Compound & System & Theory & Remark & Result \\
\hline
Cu on Si's site near the interface of pseudomorphic Si0.75Ge0.25 on Si(001) & 2.0 Å into the Si0.75Ge0.25 from interface 1, at a site bonded to 4 Si & DFT (r2SCAN) & one site in one model & 0/-1 trap level above the Si0.75Ge0.25 valence band edge 0.08 eV; -1/-2 trap level above the Si0.75Ge0.25 valence band edge 0.52 eV \\
interstitial H near the interface of SiO2 on Si0.75Ge0.25(110) strained to Si & 2.2 Å into the Si0.75Ge0.25 from interface 1, bonded to 2 Si at charge +1, bonded to 1 Si at charge -1 & DFT (r2SCAN) & one site in one model; the same calculation in HSE06 missed its lab check & +1/0 trap level above the Si0.75Ge0.25 valence band edge 0.08 eV; 0/-1 trap level above the Si0.75Ge0.25 valence band edge 0.54 eV \\
a Ge vacancy near the interface of HfO2/SiO2 on Si0.75Ge0.25(001) strained to Si & 7.3 Å into the Si0.75Ge0.25 from interface 4, the lower (001) face of Si0.75Ge0.25 against SiO2, at a site bonded to 1 Ge + 3 Si & HISS & one site in one model; a nearby site is lower; a lower state of another sort isn't counted; the defect moves or rebonds away from this site; not converged with the cell's size; the same calculation in HSE06 missed its lab check & +1/0 trap level above the Si0.75Ge0.25 valence band edge 0.21 eV \\